Compound; Space group; Case; Method; Result
rhodium; -; -; PBE; density of states within about 0.4 eV of the Fermi level 1.348 states/eV per atom
MoReS2Te2; Imm2; point defect Re_{i}⁰, cell size N_atoms = 24; r2SCAN+SOC; density of states within about 0.4 eV of the Fermi level 0.345 states/eV per atom
Fe3Pt3SbAs2; P-62m; -; WC; "density of states within about 0.4 eV of the Fermi level 1.044 states/eV per atom; spin polarisation near the Fermi level -57.26 %; largest spin moment on one atom 2.645 μB"
η-TiNi3; -; -; PBE; density of states within about 0.4 eV of the Fermi level 0.330 states/eV per atom